DFT results

Compound & Theory & Remark & Result \\
\hline
cubic ZrN(100)/monoclinic TiO(20-1) interface, lattice match 2 & r2SCAN+rVV10 & - & W_sep 1.67 J m-2; shortest interatomic distance across the interface 2.20 Å; work function of ZrN minus that of TiO -0.416 eV \\
tetragonal InGaAs2(100) [zincblende (110)]/tetragonal ZnSnAs2(110) interface & r2SCAN+rVV10 & - & W_sep 1.57 J m-2; shortest interatomic distance across the interface 2.43 Å; interfacial dipole 0.0604 eV \\
cubic Li2O(111)/trigonal MgO2H2(0001) interface & r2SCAN+rVV10 & - & W_sep 0.819 J m-2; shortest interatomic distance across the interface 1.66 Å; interfacial dipole 0.317 eV \\
tetragonal TiAl(101)/orthorhombic AlGaN2(100) [wurtzite (11-20)] interface & r2SCAN+rVV10 & this method failed a lab check: work of separation & W_sep 2.69 J m-2 \\
cubic SrCl2(111)/hexagonal MoS2(0001) interface & r2SCAN+rVV10 & - & W_sep 0.198 J m-2; shortest interatomic distance across the interface 3.36 Å; interfacial dipole -0.0219 eV \\
GaSe(0001) (P-6m2)/monoclinic LaVO4(001) interface & r2SCAN+rVV10 & - & W_sep 0.313 J m-2; shortest interatomic distance across the interface 2.99 Å; interfacial dipole -0.0632 eV \\
Fd-3m MgAl2O4(110) on Pnma LaFeO3(100) & r2SCAN+rVV10 & - & W_sep 2.93 J m-2; shortest interatomic distance across the interface 1.82 Å; interfacial dipole 0.629 eV \\
cubic NaCl(100)/hexagonal MoS2(0001) interface & r2SCAN+rVV10 & - & W_sep 0.246 J m-2; shortest interatomic distance across the interface 3.56 Å; interfacial dipole 0.0838 eV \\
cubic LiCl(100)/tetragonal BaWO4(001) interface & r2SCAN+rVV10 & - & W_sep 0.418 J m-2; shortest interatomic distance across the interface 2.04 Å; interfacial dipole 1.05 eV \\
tetragonal CuAlS2(110)/trigonal Te(10-10) interface & r2SCAN+rVV10 & - & W_sep 0.292 J m-2; shortest interatomic distance across the interface 2.74 Å; interfacial dipole 1.02 eV \\
Pnma YCuS2(100) on I4/mcm Ba3TiS5(001) & r2SCAN+rVV10 & - & W_sep 0.926 J m-2; shortest interatomic distance across the interface 2.23 Å; interfacial dipole 0.628 eV \\
orthorhombic CaZrO3(001)/orthorhombic LaScO3(001) interface & r2SCAN+rVV10 & - & W_sep 3.04 J m-2; shortest interatomic distance across the interface 2.09 Å; interfacial dipole 0.0632 eV \\
trigonal Sc2C(0001)/trigonal PtSe2(0001) interface & r2SCAN+rVV10 & - & W_sep 2.33 J m-2; shortest interatomic distance across the interface 2.58 Å; work function of Sc2C minus that of PtSe2 -0.653 eV \\
orthorhombic SrGd2O4(001)/tetragonal ZrO2(100) interface & r2SCAN+rVV10 & - & W_sep 2.09 J m-2; shortest interatomic distance across the interface 2.09 Å; interfacial dipole -0.00241 eV \\
cubic Fe(110)/cubic MgO(100) interface, lattice match 2 & r2SCAN+rVV10 & this method failed a lab check: work of separation & W_sep 0.929 J m-2 \\
Cu(001) on top of Ca-terminated CaSnO3(010) & r2SCAN+rVV10 & this method failed a lab check: a work of adhesion's change between two substrates & W_sep 1.04 J m-2; work of adhesion (capped at twice the metal surface energy) 1.04 J m-2; equilibrium contact angle 119 deg \\